Simulation summary

| formula | symmetry | system | method | frequency of the most intense IR-active phonon from 550 to 720 cm⁻¹ [1/cm] | band strength A of the most intense infrared absorption within 550–720 cm⁻¹ [km/mol per formula unit] | ΣI_IR/V (550–720 cm⁻¹) [km/mol per Å³] | intensity of the strongest IR band in the 550–720 cm⁻¹ region relative to the total IR intensity at all frequencies [%] | highest zone-centre vibrational wavenumber excluding the longitudinal-optical (LO) shift [1/cm] |
|---|---|---|---|---|---|---|---|---|
| Nd$_8$BiO$_4$(AsO$_4$)$_7$ | #1 | window: 550 720 | r²SCAN | 660 | 697 | 2.58 | 2 | 905 |